crystal; case; functional; remark; Arrhenius activation energy of the forward reaction (250 °C) [eV]; log10 of the rate constant of the forward reaction in s⁻¹ (250 °C); log10 of the forward rate per site in s⁻¹, ignoring the reverse reaction (250 °C)
clean Ru(0001) surface; "reaction C7H18NSi* → CH2* + C6H16NSi* at a full inhibitor layer of (diethylamino)trimethylsilane (bound by SiMe3(NEt2) → SiC7H18N* + ½ H2; 1.9 per nm²), 1.57 nm² cell"; transition-state theory on rev-vdW-DF2//r2SCAN+rVV10; "r2SCAN+rVV10 missed its lab check on layers' densities and losses; with estimated vibrations"; 0.24; 10.6; 10.6